Within PBEsol, RbIrSe₂ [R-3m] (remark: without LO-TO splitting) is found to have a maximum zone-center phonon frequency (no LO-TO splitting) of 218 cm-1. Within PET-OMAD-S (machine-learned potential), Ge2Si3C3 [P3m1] (remark: without LO-TO splitting) is found to have a maximum zone-center phonon frequency (no LO-TO splitting) of 795 cm-1. VNbCSn [P-6m2] was studied in PET-MAD-S 1.6 (machine-learned potential) (remark: without LO-TO splitting), where its maximum zone-center phonon frequency (no LO-TO splitting) equals 604 cm-1. NbBS [R-3m] was studied in rVV10 (remark: without LO-TO splitting), where its maximum zone-center phonon frequency (no LO-TO splitting) equals 670 cm-1.